Simulation summary

Crystal & Space group & Case & Theory & Remark & Specific surface energy [J/m²] \\
\hline
YCuI4 & P4/nbm & (201) surface & r²SCAN+D4 & - & 0.14 \\
La3Sc5O12 & Ia-3d & (100) surface & r2SCAN meta-GGA & - & 1.31 \\
CsGa$_4$O$_4$H$_3$F$_8$(10$\bar{1}$) & No. 1 & - & r2SCAN meta-GGA & - & 0.65 \\
NbZrTe$_8$(210) & No. 124 & - & r²SCAN+rVV10 & perhaps lowered by a distortion & 0.40 \\